Computed values

We ran r2SCAN+rVV10 on ZnGa3ON3 [P3m1, No. 156] and found that its calculated Eg is 1.8 eV.
We ran r2SCAN+rVV10 on LiAlSe2 [Pna21, No. 33] and found that its CB to CB+1 separation ΔE at the CBM k-point is 0.59 eV, its closest approach in energy of the top valence band to the next lower band around the VBM is 0.02 eV, its lowest hole effective mass in any crystal direction is 0.67 m₀, its maximum eigenvalue of the hole effective-mass tensor is 2.45 m₀, its magnitude of the exchange splitting of the valence band edge is 0.00 eV and its energy separation between the highest and second-highest valence bands at the VBM k-point is 0.08 eV.
We ran r2SCANh on kanonaite (MnAlSiO5) and found that its site magnetic moment (max.) is 3.23 μB, its net magnetization is 0.00 T and its magnetic energy difference ΔE = E_other − EFM (lowest-energy other order) is -60 meV per magnetic atom.
When Cd2InBi5 [Cm] is calculated with r2SCAN+rVV10, the elongation of the equilibrium crystal habit is 1.1, the flatness of the equilibrium crystal habit is 1.037, the surface area fraction of the dominant form on the equilibrium crystal shape is 27 %, the area-weighted mean surface energy from the Wulff construction is 0.43 J/m^2, the ΔEf (5 nm particle) is 0.197 eV per atom and the sphericity Ψ of the equilibrium particle shape is 0.94.